Computed values

Task: estimate the HSE06 on r2SCAN geometries result for an O atom (bonded to 3 In; 3.43 Å from the defect) at an O vacancy (charge +2; the missing O was bonded to 3 In and 1 Zn; nearest metals In at 2.4 Å, In at 2.5 Å, In at 2.6 Å, Zn at 2.8 Å and In at 3.5 Å) in amorphous mixed oxide of indium, gallium and zinc in the atomic proportions 3:1:2 (remark: such values missed their lab check; a learned potential made the glass).
Answer: electric quadrupole coupling constant C_Q of the O-17 nucleus 6.22 MHz

Q: What does rev-vdW-DF2 give for the reaction cyclo[CH(CH2CH3)CH2CH2CH2CH2]* → cyclo[C(CH2CH3)CH2CH2CH2CH2]* + H* on Si-terminated IrSi(011) (axes b < a < c) (remark: this method missed its lab check)?
A: The activation energy from the adsorbed reactant is 1.18 eV and the energy of the activated complex relative to the reactant in the gas phase is 0.50 eV.